Computed values

Within PBEsol+DMFT, C40 TiSi2 in P6222 is found to have a largest persistent d-electron local moment in the paramagnet of 0.068 μB, a highest instantaneous on-site magnetic moment of the d electrons of 1.636 μB and an effective mass enhancement of 1.096.
Within r2SCAN+rVV10, a 2D sheet of MnTe2 in P-3m1 (number of layers: 2) is found to have a magnetic moment of 1.02 μB/atom.
Within HSE06, La2S3 in Fddd is found to have a calculated E_gap of 3.10 eV. In the lab, La2S3 (phase not stated) shows a band gap of 2.7 eV.
CoNi2Ga6 in P-3m1 was studied in r2SCAN+rVV10, where its near-Fermi-level density of states (DOS, window half-width ≈ 0.4 eV) equals 0.482 states/eV per atom.
a (100)-oriented Ni8P surface in I4/mmm (slab thickness = 10.9 Å) was studied in HSE12s (remark: doubtful: the cells may be in different spin or electronic states, so their differences needn't come from the stated change), where its near-Fermi-level density of states (DOS, window half-width ≈ 0.2 eV) equals 0.197 states/eV per atom, its spin polarisation of the electronic states near the Fermi level equals 22.58 % and its maximum site-projected spin moment equals 1.000 μB.
Within r2SCAN+rVV10, a 2D sheet of Bi2SSe2 in R3m (1 ML) (remark: doubtful) is found to have an IP of 6.60 eV.
Within HSE06, a (100)-oriented Ta3Al2 surface in P4/mbm (slab thickness = 6.9 Å) is found to have a calculated E_gap of 0.00 eV.
a (100)-oriented U2TlSe6 surface in Immm (slab thickness = 3.9 Å) was studied in PBEsol, where its γ_surf equals 0.59 J m-2.